Relaxed structures from a DFT study of these cases:
- a Si vacancy with added 2 H near the interface of HfO2/SiO2 on Si(001)
- a Si vacancy near the interface of HfO2/SiO2 on Si(001)

They can include metastable forms and reference structures, such as a clean host or a free molecule. Learned potentials proposed many of the starting structures, and made any amorphous part.

A periodic cell (H6Hf33O130Si121, charge -1, net moment 1 μB), relaxed in HSE06:
290
Lattice="10.8885 0 0 0 10.8885 0 1.0762 -0.3654 37.9438" pbc="T T T"
O 2.83 2.717 0.139
O 8.294 8.104 0.194
Si 4.009 3.837 0.294
Si 9.441 9.253 0.269
Si 1.576 1.717 0.426
Si 1.981 7.043 0.38
Si 4.076 9.38 0.433
Si 7.179 6.966 0.501
Si 7.484 1.785 0.586
Si 9.148 3.561 0.628
Si 0.216 8.134 1.548
Si 2.801 0.043 1.627
Si 8.458 0.001 1.719
Si 5.642 2.767 1.659
Si 3 5.45 1.719
Si 5.607 8.183 1.748
Si 8.278 5.377 1.804
Si 0.077 2.748 1.856
Si 4.239 1.374 2.985
Si 9.754 6.786 3.003
Si 1.497 9.522 3.003
Si 1.532 4.148 3.072
Si 4.314 6.79 3.129
Si 7.006 9.561 3.053
Si 9.756 1.28 3.196
Si 6.891 4.093 3.158
Si 5.602 0.025 4.38
Si 2.891 2.729 4.384
Si 8.315 2.695 4.432
Si 0.182 5.479 4.439
Si 2.882 8.18 4.381
Si 8.373 8.154 4.378
Si 5.611 5.453 4.537
Si 0.224 10.823 4.5
Si 4.251 9.546 5.748
Si 1.565 1.364 5.797
Si 6.953 1.355 5.786
Si 4.218 4.068 5.805
Si 9.692 4.082 5.766
Si 1.535 6.839 5.777
Si 7.023 6.82 5.807
Si 9.699 9.491 5.805
Si 8.329 -0.008 7.128
Si 5.606 2.72 7.141
Si 11.034 2.709 7.13
Si 2.871 5.463 7.126
Si 5.629 8.202 7.111
Si 2.921 0.012 7.159
Si 8.358 5.431 7.169
Si 11.062 8.15 7.164
Si 4.253 6.836 8.449
Si 4.293 1.361 8.527
Si 9.645 1.369 8.517
Si 1.498 4.103 8.46
Si 6.972 4.059 8.511
Si 9.708 6.8 8.537
Si 1.53 9.529 8.497
Si 6.985 9.54 8.505
Si 11.022 -0.018 9.834
Si 2.892 2.774 9.785
Si 5.623 5.494 9.791
Si 2.907 8.171 9.846
Si 5.675 0.016 9.891
Si 8.217 2.643 9.94
Si 11.047 5.416 9.878
Si 8.339 8.179 9.879
Si 1.558 1.357 11.074
Si 4.207 4.209 11.119
Si 9.636 4.044 11.185
Si 1.525 6.819 11.202
Si 6.963 6.807 11.214
Si 4.315 9.516 11.183
Si 9.668 9.547 11.275
Si 6.833 1.35 11.441
H 5.072 3.328 11.942
Si 2.995 0.097 12.418
Si 11.06 2.651 12.416
Si 8.329 5.45 12.56
Si 2.933 5.537 12.572
Si 5.675 8.185 12.619
Si 11.072 8.17 12.577
Si 8.29 -0.024 12.703
H 6.219 3.177 13.544
Si 4.515 1.321 13.733
Si 1.586 3.995 13.679
Si 1.678 9.576 13.707
Si 9.805 1.315 13.919
Si 9.732 6.773 13.929
Si 4.263 6.895 14.021
Si 7.127 4.194 14.153
Si 7.008 9.475 14.156
Si 2.782 2.438 14.951
Si 11.015 5.159 15.045
Si 0.619 0.178 15.122
Si 8.83 2.98 15.222
Si 3.293 8.749 15.181
Si 5.059 10.4 15.164
Si 5.879 5.807 15.335
O 1.678 1.355 15.509
Si 8.252 7.855 15.452
O 9.982 4.048 15.734
O 7.021 6.859 15.833
H 0.911 5.842 16.1
O 3.122 3.269 16.335
O 8.268 2.174 16.54
H 5.321 -0.069 16.575
O 11.266 10.288 16.56
O 5.115 5.434 16.73
O 2.519 8.642 16.668
O 8.959 8.104 16.935
Si 1.33 9.368 17.507
Si 2.632 3.346 17.866
O 6.531 3.573 17.855
Si 7.907 2.735 18.001
O 1.12 3.972 18.039
O 10.098 5.928 17.983
Si 5.335 4.633 18.095
Si 9.837 7.516 18.165
O 11.262 8.268 18.213
O 2.685 1.873 18.51
O 9.258 3.498 18.516
O 3.86 4.153 18.591
Si 10.56 4.498 18.605
O 2.005 10.237 18.705
O 7.473 1.552 18.995
O 5.944 5.541 19.298
Si 2.095 0.757 19.487
O 9.06 7.745 19.613
O 0.595 1.271 19.877
O 6.691 10.096 19.974
Si 7.557 0.567 20.249
O 10.771 4.734 20.19
O 9.15 0.269 20.438
O 2.959 0.622 20.847
Si 6.388 5.181 20.804
Si 10.419 1.041 21.037
O 7.836 4.55 21.106
Si 9.221 7.987 21.204
Hf 6.016 8.802 21.274
O 5.29 4.159 21.456
O 6.373 6.658 21.5
O 10.362 8.958 21.625
O 7.102 1.212 21.65
O 3.268 5.777 21.671
Hf 9.749 4.479 21.782
O 10.055 2.422 21.887
O 4.171 8.247 21.894
O 7.864 8.546 22.016
O 9.344 6.579 22.064
O 1.574 7.723 22.148
O 2.852 3.172 22.177
Si 3.896 4.385 22.198
O 11.073 0.293 22.323
Si 3.033 7.206 22.37
O 5.448 10.256 22.572
Hf 3.14 1.057 22.754
O 11.286 4.814 23.144
Hf 0.715 9.253 23.123
Hf 7.589 6.629 23.304
O 2.614 9.981 23.274
Hf 6.591 0.855 23.523
O 4.897 1.938 23.567
O 1.597 1.835 23.722
O 6.478 5.014 23.832
Hf 10.448 1.561 23.931
O 3.848 4.614 23.854
O 8.863 4.875 23.945
O 8.418 1.994 24.007
O 3.358 7.224 24.044
O 5.894 7.609 24.047
Hf 4.461 9.2 24.114
Hf 1.851 3.843 24.174
Hf 10.429 6.047 24.715
O 11.47 7.845 24.655
O 10.648 10.631 24.726
O 8.727 7.446 24.772
O 6.227 10.162 24.896
Hf 7.513 3.619 25.012
Hf 5.053 5.93 24.992
O 3.721 0.342 25.077
O 11.011 3.073 25.256
O 6.581 1.687 25.526
O 1.378 5.498 25.45
Hf 4.542 2.197 25.7
O 2.72 3.019 25.893
O 5.594 4.018 25.938
Hf 2.163 7.328 26.005
O 3.714 8.784 26.019
O 6.7 6.283 26.336
O 3.758 6.036 26.507
O 8.618 9.776 26.515
O 9.791 6.01 26.596
Hf 6.837 -0.232 26.752
Hf 8.307 7.587 26.771
Hf 10.537 10.441 26.78
O 1.465 0.783 26.857
O 7.991 3.765 26.912
O 1.288 9.132 26.869
Hf 3.03 10.48 26.906
O 9.936 1.466 27.048
Hf 0.941 2.72 27.155
O 4.698 0.915 27.35
O 6.509 8.841 27.564
Hf 6.514 4.926 27.896
O 9.98 7.941 28.015
O 1.946 6.911 28.062
O 7.265 1.15 28.184
O 10.391 3.924 28.199
O 2.242 3.794 28.318
Hf 8.877 2.509 28.381
O 4.909 3.696 28.475
Hf 3.382 5.477 28.491
O 8.032 6.18 28.543
Hf 9.963 5.868 28.739
O 5.219 6.411 28.846
O 2.779 9.725 28.874
O 10.626 10.336 28.863
Hf 0.836 8.519 28.972
Hf 5.595 1.89 29.202
O 0.921 1.877 29.358
O 7.299 3.472 29.41
Hf 5.765 8.348 29.389
O 5.405 10.503 29.655
O 3.727 1.52 29.896
O 11.068 6.944 30.105
Hf 2.353 2.982 30.201
O 9.27 1.877 30.267
O 2.891 5.115 30.373
O 7.373 8.223 30.375
Hf 3.608 10.38 30.526
Hf 10.891 0.491 30.579
O 9.543 4.651 30.758
O 4.417 8.498 30.899
O 0.901 9.364 30.88
O 5.851 2.5 31.245
Hf 7.927 3.248 31.401
O 1.939 0.852 31.601
O 1.063 3.692 31.665
Si 7.714 8.411 31.94
Si 10.583 4.5 31.974
O 3.51 3.395 32.058
O 7.069 4.926 32.089
Hf 11.162 7.871 32.142
O 9.173 7.846 32.185
O 9.879 0.1 32.273
O 2.401 7.22 32.256
O 7.47 9.954 32.324
Si 4.825 2.601 32.513
Hf 2.518 5.194 32.46
O 7.818 1.709 32.624
O 11.244 5.819 32.611
O 3.204 9.845 32.699
O 6.512 7.592 32.758
Si 8.413 0.252 32.928
O 4.241 1.12 32.868
O 4.732 5.961 32.945
Si 2.732 0.478 32.993
Hf 4.056 7.961 32.965
O 9.777 3.597 33.086
Si 6.38 5.944 33.099
O 5.419 3.304 33.855
O 11.169 8.715 33.932
O 1.908 0.782 34.308
O 2.443 5.218 34.416
O 8.261 0.073 34.548
O 7.181 5.84 34.511
Si 9.981 3.436 34.749
O 3.415 7.627 34.814
O 11.504 2.879 35.089
O 9.251 7.453 35.243
O 3.475 2.516 35.328
O 8.785 2.503 35.254
O 9.62 4.906 35.298
Si 5.099 2.781 35.385
Si 2.441 6.465 35.443
Si 10.741 8.135 35.368
O 6.194 1.563 35.511
Si 1.945 1.941 35.456
Si 8.472 6.056 35.489
Si 7.806 1.241 35.568
O 11.821 6.987 35.713
O 5.417 3.779 36.629
O 10.786 9.206 36.612
O 1.853 1.243 36.908
O 2.855 5.9 36.904
O 7.841 5.995 36.977
O 8.14 0.79 37.066
H 10.689 3.602 37.229
H 5.797 9.586 37.163
O 4.067 7.888 37.896

A periodic cell (H6Hf33O130Si121), relaxed in HSE06:
290
Lattice="10.8885 0 0 0 10.8885 0 1.0762 -0.3654 37.9438" pbc="T T T"
O 2.863 2.715 0.149
O 8.325 8.11 0.206
Si 4.038 3.841 0.28
Si 9.468 9.262 0.255
Si 1.601 1.722 0.415
Si 2.011 7.049 0.364
Si 4.108 9.386 0.416
Si 7.206 6.97 0.492
Si 7.512 1.797 0.567
Si 9.181 3.571 0.611
Si 0.248 8.143 1.531
Si 2.832 0.047 1.613
Si 5.677 2.777 1.65
Si 8.486 0.015 1.698
Si 3.035 5.456 1.7
Si 5.637 8.192 1.735
Si 0.107 2.758 1.844
Si 8.312 5.383 1.793
Si 4.276 1.374 2.969
Si 9.792 6.793 2.985
Si 1.531 9.524 2.988
Si 7.038 9.573 3.03
Si 6.929 4.101 3.149
Si 1.57 4.155 3.051
Si 4.348 6.792 3.11
Si 9.784 1.288 3.176
Si 8.411 8.172 4.348
Si 5.634 0.022 4.369
Si 2.929 2.735 4.361
Si 8.355 2.704 4.42
Si 0.228 5.487 4.419
Si 2.915 8.175 4.363
Si 5.65 5.465 4.522
Si 0.252 10.829 4.474
Si 9.748 4.091 5.745
Si 4.284 9.527 5.732
Si 1.597 1.365 5.762
Si 6.989 1.36 5.762
Si 4.255 4.076 5.782
Si 1.574 6.84 5.771
Si 7.067 6.846 5.777
Si 9.738 9.495 5.785
Si 2.93 -0.011 7.112
Si 8.367 -0.001 7.102
Si 0.212 2.724 7.114
Si 5.642 2.725 7.112
Si 2.917 5.463 7.12
Si 8.423 5.471 7.116
Si 5.664 8.19 7.114
Si 0.21 8.155 7.152
Si 4.29 1.344 8.447
Si 7.031 4.111 8.42
Si 9.714 1.364 8.472
Si 1.567 4.105 8.473
Si 4.302 6.804 8.471
Si 9.755 6.812 8.534
Si 1.565 9.52 8.496
Si 7.028 9.548 8.483
Si 5.665 0.035 9.822
Si 11.055 -0.014 9.832
Si 2.975 2.745 9.787
Si 8.323 2.743 9.816
Si 5.683 5.429 9.811
Si 2.96 8.165 9.846
Si 11.114 5.431 9.875
Si 8.36 8.187 9.868
Si 1.588 1.369 11.073
Si 4.54 3.879 11.143
Si 6.789 1.581 11.183
Si 9.691 4.08 11.182
Si 1.644 6.762 11.214
Si 6.995 6.807 11.207
Si 4.366 9.524 11.179
Si 9.64 9.599 11.264
Si 2.98 0.049 12.404
Si 11.069 2.645 12.416
Si 3.131 5.343 12.53
Si 8.387 5.495 12.562
Si 5.684 8.169 12.619
Si 11.103 8.175 12.569
Si 8.156 0.131 12.662
H 6.271 3.35 13.446
H 5.32 1.893 13.504
Si 1.584 4.018 13.663
Si 1.668 9.581 13.739
Si 9.754 1.332 13.899
Si 9.757 6.823 13.949
Si 4.269 6.844 14.001
Si 4.201 1.124 14.094
Si 6.981 9.514 14.131
Si 7.179 4.271 14.165
Si 0.525 0.16 15.139
Si 2.581 2.487 15.087
Si 11.035 5.202 15.052
Si 8.844 3.007 15.236
Si 3.231 8.647 15.208
Si 5.043 10.218 15.334
Si 5.898 5.851 15.357
Si 8.266 7.917 15.462
O 1.457 1.419 15.601
O 10.015 4.066 15.709
O 7.005 6.953 15.819
H 0.949 5.846 16.116
O 3.004 3.336 16.405
O 8.266 2.211 16.542
O 11.198 10.215 16.537
O 5.131 5.46 16.738
O 2.436 8.559 16.673
H 5.322 10.573 16.754
O 8.95 8.155 16.945
Si 1.285 9.35 17.522
O 6.49 3.567 17.844
Si 7.88 2.752 18.015
Si 2.583 3.407 17.962
O 10.051 5.96 17.971
O 1.077 4.026 18.113
Si 5.329 4.659 18.116
Si 9.791 7.544 18.2
O 11.22 8.29 18.279
O 9.219 3.537 18.521
O 2.666 1.927 18.576
O 3.843 4.217 18.613
O 2.008 10.281 18.632
Si 10.505 4.55 18.651
O 7.454 1.552 18.984
O 5.964 5.558 19.301
Si 2.071 0.762 19.5
O 8.997 7.759 19.626
O 11.447 1.241 19.868
O 6.656 10.104 19.971
O 10.707 4.807 20.222
Si 7.525 0.571 20.252
O 9.117 0.273 20.437
Si 6.377 5.197 20.823
O 2.926 0.592 20.854
Si 10.388 1.038 21.043
O 7.814 4.543 21.116
Si 9.187 8.001 21.222
Hf 5.99 8.818 21.292
O 5.267 4.175 21.446
O 6.365 6.675 21.508
O 7.069 1.225 21.645
O 10.35 8.958 21.607
O 3.241 5.779 21.671
Hf 9.711 4.482 21.827
O 10.042 2.43 21.876
O 4.149 8.247 21.88
O 7.841 8.576 22.037
O 9.306 6.593 22.075
O 1.554 7.726 22.147
O 2.842 3.166 22.17
Si 3.875 4.388 22.199
O 11.035 0.292 22.329
Si 3.012 7.209 22.371
O 5.407 10.276 22.576
Hf 3.131 1.052 22.767
Hf 0.692 9.252 23.125
O 11.271 4.821 23.154
Hf 7.569 6.652 23.328
O 2.588 9.979 23.279
Hf 6.573 0.863 23.529
O 4.883 1.951 23.573
O 1.58 1.834 23.716
O 6.463 5.026 23.829
Hf 10.432 1.56 23.942
O 3.83 4.618 23.852
O 8.848 4.884 23.949
O 8.403 2.005 23.999
O 3.342 7.23 24.044
O 5.872 7.624 24.052
Hf 4.437 9.211 24.127
Hf 1.835 3.844 24.179
Hf 10.417 6.051 24.73
O 11.456 7.846 24.658
O 10.633 10.631 24.731
O 8.719 7.458 24.785
O 6.215 10.169 24.894
Hf 7.494 3.625 25.015
Hf 5.034 5.934 24.993
O 3.708 0.343 25.068
O 10.999 3.075 25.258
O 6.57 1.693 25.526
O 1.367 5.5 25.457
Hf 4.53 2.203 25.705
O 2.707 3.02 25.892
O 5.577 4.021 25.932
Hf 2.149 7.331 26.009
O 3.702 8.788 26.026
O 6.691 6.282 26.331
O 3.746 6.04 26.508
O 8.604 9.782 26.521
O 9.78 6.011 26.606
Hf 6.821 -0.232 26.755
Hf 8.294 7.594 26.784
Hf 10.523 10.443 26.786
O 1.453 0.786 26.857
O 7.979 3.767 26.911
O 1.274 9.134 26.871
Hf 3.015 10.484 26.911
O 9.925 1.47 27.046
Hf 0.931 2.723 27.16
O 4.687 0.912 27.346
O 6.501 8.837 27.562
Hf 6.504 4.93 27.899
O 9.968 7.945 28.022
O 1.936 6.914 28.065
O 7.255 1.152 28.182
O 10.38 3.926 28.201
O 2.235 3.798 28.319
Hf 8.867 2.511 28.38
O 4.902 3.693 28.471
Hf 3.372 5.481 28.492
O 8.019 6.185 28.547
Hf 9.951 5.87 28.746
O 5.211 6.411 28.846
O 2.768 9.728 28.872
O 10.617 10.339 28.866
Hf 0.826 8.522 28.973
Hf 5.589 1.892 29.201
O 0.917 1.879 29.358
O 7.292 3.477 29.41
Hf 5.763 8.347 29.391
O 5.398 10.497 29.648
O 3.724 1.519 29.898
O 11.061 6.946 30.109
Hf 2.351 2.983 30.201
O 9.263 1.88 30.267
O 2.889 5.116 30.375
O 7.373 8.227 30.377
Hf 3.602 10.379 30.523
Hf 10.888 0.495 30.58
O 9.539 4.653 30.761
O 4.411 8.496 30.897
O 0.901 9.367 30.879
O 5.851 2.498 31.244
Hf 7.924 3.249 31.399
O 1.938 0.855 31.604
O 1.063 3.694 31.665
Si 7.713 8.416 31.941
Si 10.583 4.502 31.972
O 3.51 3.397 32.058
O 7.071 4.928 32.092
Hf 11.161 7.871 32.136
O 9.172 7.854 32.192
O 9.879 0.103 32.274
O 2.401 7.221 32.257
O 7.467 9.959 32.325
Si 4.825 2.601 32.51
Hf 2.517 5.196 32.457
O 7.817 1.714 32.632
O 11.244 5.82 32.613
O 3.206 9.847 32.697
O 6.511 7.596 32.759
Si 8.413 0.255 32.926
O 4.242 1.124 32.876
O 4.734 5.962 32.95
Si 2.734 0.479 32.992
Hf 4.058 7.963 32.959
O 9.781 3.597 33.088
Si 6.382 5.948 33.1
O 5.426 3.306 33.85
O 11.183 8.714 33.93
O 1.916 0.784 34.312
O 2.441 5.218 34.417
O 8.268 0.074 34.548
O 7.188 5.847 34.513
Si 9.989 3.439 34.745
O 3.419 7.632 34.815
O 11.511 2.881 35.096
O 3.485 2.523 35.337
O 8.795 2.508 35.263
O 9.63 4.908 35.299
O 9.262 7.458 35.25
Si 5.109 2.783 35.376
Si 2.448 6.468 35.436
Si 10.754 8.137 35.363
O 6.202 1.566 35.514
Si 1.954 1.946 35.452
Si 8.483 6.059 35.481
Si 7.814 1.245 35.56
O 11.831 6.992 35.729
O 5.435 3.784 36.621
O 10.8 9.216 36.605
O 1.871 1.249 36.91
O 2.873 5.902 36.899
O 7.86 5.999 36.978
O 8.149 0.793 37.063
H 5.83 9.594 37.15
H 10.733 3.627 37.223
O 4.099 7.892 37.889

A periodic cell (H6Hf33O130Si121, charge -2), relaxed in HSE06:
290
Lattice="10.8885 0 0 0 10.8885 0 1.0762 -0.3654 37.9438" pbc="T T T"
O 2.857 2.714 0.11
O 8.324 8.1 0.172
Si 4.031 3.838 0.298
Si 9.463 9.257 0.277
Si 1.602 1.72 0.431
Si 2.007 7.049 0.389
Si 4.104 9.378 0.434
Si 7.205 6.971 0.51
Si 7.511 1.79 0.591
Si 9.176 3.563 0.625
Si 2.83 0.043 1.627
Si 0.244 8.14 1.553
Si 8.482 0.005 1.723
Si 5.67 2.769 1.657
Si 3.026 5.453 1.722
Si 8.309 5.38 1.803
Si 5.635 8.188 1.754
Si 0.107 2.755 1.858
Si 4.276 1.371 2.982
Si 9.787 6.786 3.006
Si 1.53 9.524 3.009
Si 1.563 4.15 3.079
Si 4.345 6.79 3.135
Si 7.035 9.563 3.06
Si 9.788 1.282 3.197
Si 6.923 4.093 3.156
Si 5.632 0.023 4.391
Si 2.937 2.733 4.379
Si 8.345 2.695 4.434
Si 0.214 5.481 4.449
Si 2.915 8.181 4.391
Si 8.406 8.156 4.379
Si 5.646 5.451 4.538
Si 0.261 10.83 4.503
Si 1.617 1.37 5.787
Si 6.983 1.359 5.792
Si 4.253 4.072 5.814
Si 9.722 4.082 5.772
Si 1.57 6.838 5.79
Si 7.055 6.823 5.805
Si 4.285 9.54 5.765
Si 9.734 9.493 5.804
Si 8.366 -0.009 7.125
Si 0.215 2.723 7.112
Si 2.91 5.466 7.144
Si 5.659 8.18 7.126
Si 2.963 0.025 7.167
Si 5.638 2.722 7.155
Si 8.379 5.433 7.17
Si 0.206 8.154 7.171
Si 9.727 1.372 8.47
Si 1.56 4.09 8.482
Si 6.997 4.072 8.523
Si 4.314 6.793 8.495
Si 9.737 6.797 8.536
Si 1.576 9.53 8.499
Si 7.008 9.542 8.498
Si 4.319 1.375 8.551
Si 11.061 -0.017 9.83
Si 2.962 8.178 9.847
Si 5.764 0.07 9.889
Si 8.309 2.638 9.861
Si 2.996 2.84 9.851
Si 5.58 5.376 9.89
Si 11.1 5.431 9.873
Si 8.353 8.174 9.87
Si 1.591 1.394 11.048
Si 9.672 4.054 11.157
Si 1.576 6.83 11.209
Si 6.96 6.79 11.187
Si 4.387 9.546 11.163
Si 9.679 9.553 11.268
Si 6.874 1.526 11.366
Si 4.44 3.942 11.375
Si 2.98 0.067 12.379
Si 11.069 2.651 12.411
Si 3.009 5.472 12.471
Si 8.363 5.479 12.531
Si 8.262 0.03 12.598
Si 5.679 8.169 12.613
Si 11.093 8.186 12.561
H 5.37 1.861 13.338
H 6.21 3.363 13.363
Si 1.57 4.053 13.642
Si 1.673 9.597 13.723
Si 9.763 1.313 13.88
Si 9.735 6.811 13.919
Si 4.238 1.18 14.015
Si 4.233 6.862 13.985
Si 7.134 4.245 14.112
Si 7.009 9.511 14.1
Si 2.619 2.519 15.027
Si 10.99 5.18 15.027
Si 0.556 0.199 15.117
Si 8.807 2.994 15.184
Si 3.263 8.69 15.182
Si 5.88 5.84 15.309
Si 5.07 10.272 15.274
Si 8.237 7.898 15.425
O 1.519 1.436 15.588
O 9.957 4.061 15.715
O 6.998 6.917 15.827
H 0.883 5.829 16.109
O 3.035 3.348 16.381
O 8.236 2.213 16.524
O 11.222 10.268 16.544
O 5.132 5.442 16.722
O 2.469 8.599 16.672
H 5.346 10.631 16.699
O 8.932 8.143 16.932
Si 1.297 9.367 17.491
Si 2.593 3.407 17.918
O 6.489 3.564 17.908
Si 7.883 2.749 17.989
O 10.047 5.962 17.992
O 1.083 4.017 18.102
Si 5.32 4.662 18.095
Si 9.796 7.554 18.161
O 11.224 8.3 18.249
O 9.222 3.524 18.526
O 2.668 1.931 18.559
O 3.839 4.213 18.616
Si 10.509 4.538 18.616
O 1.995 10.269 18.662
O 7.489 1.54 18.975
O 5.936 5.574 19.299
Si 2.068 0.77 19.473
O 9.019 7.773 19.622
O 11.45 1.263 19.869
O 6.667 10.107 19.978
Si 7.537 0.578 20.243
O 10.714 4.781 20.206
O 9.121 0.266 20.476
O 2.922 0.616 20.844
Si 6.365 5.196 20.802
Si 10.4 1.043 21.041
O 7.806 4.559 21.125
Si 9.192 7.999 21.209
Hf 5.995 8.808 21.267
O 5.265 4.173 21.451
O 6.347 6.668 21.513
O 7.064 1.237 21.637
O 10.333 8.964 21.648
O 3.241 5.788 21.676
Hf 9.716 4.486 21.794
O 10.044 2.429 21.89
O 4.152 8.256 21.906
O 7.835 8.557 22.027
O 9.316 6.591 22.073
O 2.829 3.181 22.174
Si 3.872 4.394 22.195
O 1.554 7.735 22.154
O 11.066 0.303 22.327
Si 3.012 7.215 22.377
O 5.432 10.261 22.569
Hf 3.116 1.062 22.742
Hf 0.696 9.264 23.131
O 11.265 4.823 23.152
Hf 7.566 6.638 23.309
O 2.598 9.99 23.281
Hf 6.572 0.865 23.511
O 4.874 1.941 23.562
O 1.583 1.843 23.727
O 6.458 5.019 23.835
Hf 10.433 1.57 23.932
O 3.83 4.619 23.853
O 8.402 2.003 24.003
O 8.843 4.886 23.957
O 3.338 7.229 24.05
O 5.873 7.615 24.061
Hf 4.446 9.21 24.116
Hf 1.833 3.851 24.176
Hf 10.412 6.058 24.718
O 11.453 7.855 24.663
O 10.633 10.64 24.73
O 8.71 7.457 24.778
O 6.216 10.17 24.891
Hf 7.494 3.625 25.014
Hf 5.034 5.933 24.995
O 3.711 0.343 25.085
O 10.996 3.077 25.26
O 6.563 1.695 25.518
O 1.361 5.506 25.454
Hf 4.524 2.2 25.694
O 2.705 3.028 25.896
O 5.576 4.022 25.943
Hf 2.148 7.335 26.009
O 3.702 8.788 26.024
O 6.687 6.287 26.339
O 3.742 6.04 26.511
O 8.606 9.786 26.519
O 9.779 6.02 26.601
Hf 6.821 -0.222 26.747
Hf 8.294 7.596 26.775
Hf 10.525 10.447 26.785
O 1.456 0.788 26.861
O 7.978 3.771 26.913
O 1.277 9.139 26.875
Hf 3.021 10.485 26.913
O 9.927 1.472 27.052
Hf 0.933 2.726 27.16
O 4.691 0.925 27.352
O 6.498 8.85 27.563
Hf 6.504 4.933 27.9
O 9.968 7.951 28.019
O 1.938 6.921 28.067
O 7.256 1.16 28.179
O 10.381 3.933 28.198
O 2.233 3.805 28.32
Hf 8.868 2.517 28.383
O 4.9 3.71 28.486
Hf 3.374 5.486 28.497
O 8.02 6.189 28.547
Hf 9.952 5.876 28.743
O 5.211 6.422 28.847
O 2.771 9.734 28.882
O 10.618 10.344 28.866
Hf 0.825 8.526 28.978
Hf 5.589 1.899 29.203
O 0.917 1.886 29.358
O 7.294 3.482 29.412
Hf 5.76 8.358 29.391
O 5.403 10.513 29.657
O 3.721 1.528 29.893
O 11.062 6.947 30.104
Hf 2.35 2.991 30.204
O 9.265 1.885 30.265
O 2.887 5.121 30.377
O 7.369 8.23 30.375
Hf 3.607 10.39 30.532
Hf 10.888 0.499 30.583
O 9.541 4.659 30.756
O 4.414 8.507 30.898
O 0.89 9.369 30.883
O 5.847 2.509 31.243
Hf 7.924 3.256 31.406
O 1.936 0.856 31.601
O 1.059 3.696 31.665
Si 7.713 8.416 31.941
Si 10.579 4.504 31.974
O 3.507 3.399 32.059
O 7.068 4.935 32.088
O 9.172 7.851 32.18
Hf 11.161 7.876 32.152
O 9.875 0.111 32.273
O 2.4 7.224 32.255
O 7.47 9.96 32.321
Si 4.823 2.605 32.516
Hf 2.515 5.198 32.469
O 7.811 1.712 32.617
O 11.243 5.822 32.611
O 3.199 9.848 32.696
O 6.511 7.599 32.758
Si 8.409 0.258 32.931
O 4.24 1.119 32.852
O 4.734 5.967 32.947
Si 2.729 0.482 32.995
Hf 4.054 7.965 32.971
O 9.771 3.601 33.082
Si 6.382 5.95 33.106
O 5.425 3.303 33.852
O 11.168 8.724 33.932
O 1.91 0.786 34.309
O 2.449 5.226 34.418
O 8.259 0.078 34.547
O 7.187 5.848 34.512
Si 9.985 3.44 34.752
O 3.414 7.634 34.812
O 11.51 2.883 35.075
O 8.787 2.505 35.243
O 9.255 7.46 35.233
O 3.481 2.522 35.31
O 9.624 4.913 35.288
Si 5.106 2.786 35.391
Si 10.743 8.144 35.375
O 6.199 1.565 35.507
Si 1.952 1.946 35.461
Si 8.478 6.064 35.496
Si 2.444 6.471 35.453
Si 7.811 1.244 35.576
O 11.821 6.987 35.698
O 5.431 3.789 36.622
O 10.803 9.214 36.611
O 1.869 1.248 36.907
O 2.861 5.909 36.907
O 7.854 6.001 36.98
O 8.159 0.794 37.065
H 10.71 3.597 37.22
H 5.823 9.581 37.159
O 4.1 7.882 37.882
